Computed values

We ran r2SCAN on SrCu2Ga2Al (Cmcm) and found that its reflectance (450 nm) is 62 %, its reflectance (550 nm) is 59 %, its reflectance (633 nm) is 59 % and its reflectance (650 nm) is 59 %.
We ran r2SCAN on LaPd6Al12 (R-3m) and found that its reflectance (450 nm) is 60 %, its reflectance (550 nm) is 59 %, its reflectance (633 nm) is 57 % and its reflectance (650 nm) is 56 %.
When Mn3C2 (R-3c) is calculated with r2SCAN, the reflectance (450 nm) is 51 %, the reflectance (550 nm) is 53 %, the reflectance (633 nm) is 53 % and the reflectance (650 nm) is 53 %.
When Y8GeAs3Se4 (R-3m) is calculated with r2SCAN, the reflectance (450 nm) is 30 %, the reflectance (550 nm) is 25 %, the reflectance (633 nm) is 25 % and the reflectance (650 nm) is 25 %.